First-principles data

HSE12s predicts that the (11-20) Hf2WTiC4 surface (No. 160) (t_film = 7.9 Å) has a work function Φ of 3.77 eV.

DFT-HSE06 gives La3RhPt2Sn3 (No. 189) a calculated band gap E_g of 0.00 eV.

r2SCAN+rVV10 predicts that the (110) Nb2RhCo surface (No. 123) (t_film = 5.9 Å) has a density of states within about 0.2 eV of the Fermi energy of 1.180 states/eV per atom.

r2SCAN+D3(BJ) predicts that MgSnO2 (No. 42) has a lattice parameter a of 5.386 Å, a b-axis lattice constant of 16.10 Å and a c lattice constant of 9.223 Å.

PET-OMAD-S (machine-learned potential) predicts that ordered Ga0.2Al0.8P0.4As0.6 (No. 160) has a Voigt–Reuss–Hill shear modulus of 38.37 GPa, a polycrystalline Young's modulus (Hill) of 97.88 GPa, an elastic constant C11 of 132.0 GPa, an elastic constant C12 of 47.60 GPa, an elastic constant C13 of 38.39 GPa and an elastic constant C33 of 140.7 GPa.

rev-vdW-DF2 gives Zn2Ga4SeS7 (Pm) a ΔH_mix relative to ZnGa2Se4 (R3m) and ZnGa2S4 (R3m) of 0.653 meV per atom.

DFT-r2SCAN gives a Ga substitutional on Al (Ga_Al) (5-fold site) in La2Zn5Al3 (No. 21) (substituted fraction x = 1/9) a lattice parameter a of 6.107 Å, a b-axis lattice constant of 6.115 Å, a c lattice constant of 10.63 Å, a mean dopant–neighbour distance over the 5 closest atoms of 2.593 Å and a ΔV_atom/V_atom of -0.274 %.

DFT-r2SCAN gives ordered In0.625Al0.375Sb (No. 8) a calculated largest E_g near the Fermi energy of 0.522 eV and a calculated gap between the highest occupied and lowest unoccupied levels of 0.522 eV.